DFT results

HSEsol predicts that a lutetium-on-titanium substitution (8-fold site) in Ti₅Sn₃ in P6₃/mcm (1 in every 20 substituted) has an average DOS within approximately ±0.4 eV of the Fermi level of 0.507 states/eV per atom.